According to r2SCAN, Ca₂Pt₂Ga [C2/c] (remark: metallic, and in good metals electrons carry most of the heat) has an electronic part of the thermal conductivity at 300 K derived from the electrical resistivity via the W–F law of 18 W/(m·K), a Pugh's ratio B/G of 2.24, a P-wave velocity VP of 3.97 km s⁻¹, a shear-wave speed cs of 2.10 km s⁻¹, an average sound velocity of 2.35 km s⁻¹, a Debye temperature of 253 K and a minimal lattice thermal conductivity (k_min) of 0.59 W/(m·K).
According to r2SCAN, Sr₄CaMg₂ [R-3m] has an unscreened free-carrier plasma energy ħω_p of 2.68 eV, a lowest of the three principal unscreened plasma energies of 2.40 eV, a lowest plasmon energy ħω_pl of 8.52 eV, a localized surface plasmon resonance quality factor −ε1/ε2 at 633 nm of 1.4, an opaque-surface solar absorptance α_sol of 31 % and a fraction of daylight transmitted by a 10-nm-thick film of 57 %.
At the r2SCAN+rVV10 level, Rb₈Sb₂S [Immm] shows a magnitude of CQ(S) of 5.73 MHz and a highest NQR transition frequency for S of 2.87 MHz.
According to r2SCAN, BaNiNp₂S₄ [Cmcm] has a Ba 5d partial density of states at the Fermi level per eV per Ba atom of 0.025, a Ni 3d partial density of states at the Fermi level per eV per Ni atom of 0.24, a Np 6d partial density of states at the Fermi level per eV per Np atom of 0.078, a Np 5f partial density of states at the Fermi level per eV per Np atom of 0.16 and a S 3p partial density of states at the Fermi level per eV per S atom of 0.034.
According to r2SCAN, Ti₅Mn₄Rh [P4/mmm] has a plasma frequency ωp of 3.36 eV, a square root of the mean-square Fermi velocity of 2.93 ×10⁵ m/s, a λ × ρ0 of 14.5 ×10⁻¹⁶ Ω m², a lowest free-carrier plasma energy of 1.59 eV, a Drude plasma energy (maximum over directions) of 3.95 eV and a ρ0λ along the best axis of 10.4 ×10⁻¹⁶ Ω m².
According to r2SCAN, Sc₂MnGeSi [C2/m] has a Sc 3d partial density of states at the Fermi level per eV per Sc atom of 0.50, a Mn 3d partial density of states at the Fermi level per eV per Mn atom of 0.35, a Ge 4s partial density of states at the Fermi level per eV per Ge atom of 0.013, a Ge 4p partial density of states at the Fermi level per eV per Ge atom of 0.14 and a Si 3p partial density of states at the Fermi level per eV per Si atom of 0.070.
According to r2SCAN+rVV10, Ba₂Au₅Sb₃ [Ibam] has an occupation n_5p per Sb atom of 3.9 and an occupied Sb 5p band center relative to the Fermi level of -3.36 eV.
At the r2SCAN shifted to the HSE06 gap+SOC level, CsPb₃Cl₇ [C2/m] shows a photon energy at which the direct absorption coefficient reaches 1 μm⁻¹ of 3.59 eV, a theoretical optical absorption onset relative to Eg of 0.12 eV, a photon energy at which the direct absorption coefficient reaches 10 μm⁻¹ of 3.72 eV, a 589 nm absorption coefficient due to k-conserving transitions of 0.00 per μm and a theoretical maximum power conversion efficiency of a 0.5 μm thick solar cell from direct absorption of 0.9 %.
At the r2SCAN+rVV10 level, BiAuSe2 [R-3m] shows a D_calc of 7.40 g/cc.
At the r2SCAN level, TiCuAu₂ [Pmmn] shows an occupation n_3d per Ti atom of 2.9, an occupied Ti 3d band center relative to the Fermi level of -2.27 eV, an occupation n_3d per Cu atom of 9.7, an occupied Cu 3d band center relative to the Fermi level of -2.90 eV, an occupation n_5d per Au atom of 9.6 and an occupied Au 5d band center relative to the Fermi level of -5.33 eV.
At the r2SCAN+U level, MnSb4O12 [P1] shows a cell volume per atom of 11.8 A^3/atom.
According to r2SCAN, Ga₆Al [P4/mmm] has a N(EF) of 0.36 per eV per atom.
According to r2SCAN, BaScPt₂Ga₂ [P-3m1] has an occupation n_5p per Ba atom of 6.0, an occupied Ba 5p band center relative to the Fermi level of -13.67 eV, an occupation n_3d per Sc atom of 1.8, an occupied Sc 3d band center relative to the Fermi level of -2.57 eV, an occupation n_5d per Pt atom of 9.0 and an occupied Pt 5d band center relative to the Fermi level of -3.41 eV.
According to r2SCAN, PbCu₂O₂ [C2/c] has a band gap pressure coefficient of -46.5 meV/GPa, a theoretical dE_g/d ln V of 2.47 eV, a theoretical change in the smallest direct energy gap per unit volumetric strain of 1.22 eV and a bulk modulus (K) of 53.2 GPa.
At the r2SCAN+rVV10 level, CsKCd₂As₂ [P4mm] shows a magnitude of CQ(K) of 2.55 MHz, a highest NQR transition frequency for K of 1.28 MHz, a Vzz at the Cd nucleus of 0.95 ×10²¹ V/m² and a Cd-site field-gradient asymmetry parameter of 0.88.
According to r2SCAN, CrPN3 [Amm2] has a formation enthalpy of -0.41 eV/atom.